{"compound": "Ru2Si", "space_group": "Pnma", "system": "off-center O on Ru's site, the 4c Ru site whose nearest neighbor is Si at 2.44 Å", "method": "r2SCAN", "remark": "not checked against measurements", "formation energy relative to that of O's most stable site (extreme Ru-rich limit, where a native defect costs no energy) [eV]": 0.78, "formation energy relative to that of O's most stable site (extreme Si-rich limit, where a native defect costs no energy) [eV]": 0.19, "formation energy relative to that of O's most stable site (chemical potentials midway between their two extremes) [eV]": 0.44}
{"compound": "orthorhombic Al6Re", "space_group": "Cmcm", "system": "O–vacancy complex (O_i–V_Al), V_Al on the 8e site", "method": "PBEsol", "remark": "not checked against measurements; probably only metastable against splitting into two defects", "formation energy relative to that of O's most stable site (extreme Al-rich limit, where a native defect costs no energy) [eV]": 2.51, "formation energy relative to that of O's most stable site (extreme Re-rich limit, where a native defect costs no energy) [eV]": 2.07, "formation energy relative to that of O's most stable site (chemical potentials midway between their two extremes) [eV]": 2.29}
{"compound": "PdSi", "space_group": "Pnma", "system": "interstitial O", "method": "r2SCAN", "remark": "not checked against measurements", "formation energy relative to that of O's most stable site (extreme Pd-rich limit, where a native defect costs no energy) [eV]": 0.72, "formation energy relative to that of O's most stable site (chemical potentials midway between their two extremes) [eV]": 1.13}
{"compound": "Cu2Al3", "space_group": "P-3m1", "system": "interstitial O next to a vacancy of Al, vacancy on the 2d Al site", "method": "PBEsol", "remark": "not checked against measurements; a lower pair with a displaced host atom isn't counted; only metastable, as the same atoms are lower as a pair", "formation energy relative to that of O's most stable site (extreme Cu-rich limit, where a native defect costs no energy) [eV]": 1.25, "formation energy relative to that of O's most stable site (extreme Al-rich limit, where a native defect costs no energy) [eV]": 1.71, "formation energy relative to that of O's most stable site (chemical potentials midway between their two extremes) [eV]": 1.38}